[r2SCAN+rVV10] cubic NaAlSiO4 [P213, #198]: net spin moment = 0.0 μB per atom
[r2SCAN+rVV10] orthorhombic RbK2Hg3 [Cmcm, #63]: average volume per atom = 39 Å3/atom
[r2SCAN+rVV10] trigonal SrBe2As2 [P-3m1, #164]: static dielectric constant κ = 14
[r2SCAN] tetragonal BaPd2P2 [P4/mmm, #123]: planar-surface αs = 54 %, plasmonic quality factor −ε1/ε2 at 800 nm = 0.26, reflectance at 800 nm = 46 %, daylight transmittance at a film thickness of 10 nm = 52 %, difference in reflectivity between polarization directions at a wavelength of 800 nm = 9 points, ratio of the two largest principal plasma energies (smaller/larger) = 1
[G0W0 with spin-orbit coupling] Ca2VN3 [P-1]: calculated band gap = 2.6 eV
[r2SCAN] hexagonal BaSn4 [P6/mmm, #191]: net spin moment = 0.0 μB per atom
[phonons alone in r2SCAN, at 300 K] TiCu2P2 [P-3m1]: electron MFP at 300 K from r²SCAN = 13.1 nm
[r2SCAN+rVV10] rhombohedral LiSnS2 [R-3m, #166]: net spin moment = 0.0 μB per atom
[a calculation of effective masses (r2SCAN on HSE06's structure, without spin-orbit coupling)] double perovskite Ba2YSbO6 [Fm-3m]: minimum eigenvalue of the hole effective-mass tensor = 2.18 mₑ, mh* along the heaviest direction = 2.18 mₑ, vertical energy spacing from the valence band edge to the next band below = 0.00 eV, minimum interband spacing to the next-higher band over near-edge electron states = 0.38 eV, minimum splitting between the top two valence bands near the VBM = 0.00 eV, magnitude of the exchange splitting of the conduction band edge = 0.00 eV
[PBE] hexagonal Ti2AlB2 [P-6m2, #187], compare: mixture: DFT-PBE atomic volume = 12.11 Å3/atom, PBE formation energy = -0.793 eV/atom
[r2SCAN] NbWB2 [Amm2]: enthalpy of formation = -0.6 eV/atom
[PET-OMat, Reuss's bound at 300 K (on a structure that the potential relaxed and DFT didn't)] orthorhombic PrRuC2 [Amm2, #38]: MLIP-predicted bulk modulus (Reuss average) at 300 K = 168 GPa